DFT results

We ran r2SCAN+U on CrSbF8 (C2/c, monoclinic) and found that its calculated density is 3.30 g/cc and its energy relative to competing phases is 24 meV/atom.